Formula; Symmetry; Method; Conduction-band effective mass [m₀]
PbMg4Se2Te3; No. 119; DFT (r2SCAN); 0.82